YCuSi (P-6m2), (11-20) facet, 12.2 Å film by r2SCAN -> mean distance to the nearest neighbour 2.521 Å, distance between the film's outermost nuclei 10.08 Å, shortest distance between two atoms 2.284 Å
Pd2Au5Ag (Pbam), neutral Au vacancy (V_Au) (site 2 of 3), 32-atom cell by BEEF-vdW -> density of states within about 0.4 eV of the Fermi level 0.355 states/eV per atom
Mg2Hg8S2Te7Se (Pm) by PET-MAD-S 1.6 (machine-learned potential) -> volume 32.5 Å³/atom
scheelite-type SrMoO4 (I41/a), V substituting for Sr, 1 in 8 by HISS -> theoretical widest gap near the Fermi level 3.757 eV, theoretical gap between filled and empty levels 3.757 eV, net spin moment of the cell 3 μB, largest spin moment on one atom 2.461 μB
Fe6BSiGe (P-6) by PBEsol -> magnetic moment 1.36 μB/atom
RhPt2Bi4, (001)-oriented slab, about 12 Å thick (on the ordered crystal's own axes), with Sb for the outermost Bi by HSE06 -> work function 4.68 eV
InGaTe3 (P21/c), (0 1 0) facet, 8.1 Å film by WC (remark: doubtful: it includes the strain energy of another functional's geometry) -> surface energy 0.16 J/m2
YZn2Al2 (I4/mmm), neutral Al vacancy (V_Al), 25-atom cell, from the pure elements by PET-OMat-S (machine-learned potential) -> formation energy 1.41 eV
MgCd4O5 (I-4) by SevenNet-l3i5 (machine-learned potential) -> lowest optical phonon at the zone centre (negative if imaginary) 82.31 cm⁻¹
D022 vanadium trialuminide, (1 0 0) facet, 7.5 Å film by r2SCAN (remark: doubtful) -> work function 4.54 eV
Mg3Pt12Ag (P4/mmm), Li replacing Mg (Li_Mg) (site 1 of 2), 1 in 6 by HSE06 -> substitution energy 0.97 eV
WNi12Zn3 (P4/mmm) by PBEsol -> density of states within about 0.4 eV of the Fermi level 0.993 states/eV per atom, spin polarisation near the Fermi level -26.27 %, shear modulus (Hill average) 93.54 GPa, Young's modulus (Hill average) 244.9 GPa, elastic constant C11 291.2 GPa, elastic constant C12 178.6 GPa